DFT-PBEsol run on PtPdSe₄ (001) [P2₁/c, no. 14], d_slab = 11.8 Å finished: ionization potential = 4.66 eV
DFT (LDA) run on Ga₂S₃ (110) [Imm2, no. 44], d_slab = 13.7 Å finished: ionization potential = 6.57 eV
DFT-r2SCAN run on alpha-LiFeO2-type LiInO₂ (110), d_slab = 6.1 Å finished: ionization potential = 5.70 eV
r2SCAN+D3(BJ) run on Ga₃NPAs (010) [Cm, no. 8], d_slab = 3.7 Å finished: ionization potential = 5.82 eV
HSE06@PBE run on PbSn₂O₃ [P2₁/m, no. 11], sheet, 2-layer-thick film finished: ionization potential = 4.95 eV
LDA+U run on pyrochroite H₂MnO₂ [P-3m1, no. 164], sheet, 2-layer-thick film (remark: not the ground state) finished: ionization potential = 2.58 eV
DFT-PBE run on K₂S (111) [Fm-3m, no. 225], d_slab = 12.9 Å finished: ionization potential = 3.20 eV
optB88-vdW run on Zr₂SnPtS₈ [C2/m, no. 12], sheet, 1L nanosheet finished: ionization potential = 6.56 eV
DFT-r2SCAN run on MgCdSSe [P3m1], (11-20) surface, 8.3 Å film finished: ionization potential = 6.53 eV
DFT-PBEsol run on Hg2Zn3S5 [R3m], (11-20) surface, 5.9 Å film finished: ionization potential = 6.00 eV
rSCAN run on HfSSe [P3m1, no. 156], sheet, 4-layer-thick film (remark: doubtful) finished: ionization potential = 6.00 eV
DFT (LDA) run on W₂MoS₃Se₃ [Cm, no. 8], sheet, 2-layer-thick film (remark: doubtful) finished: ionization potential = 5.60 eV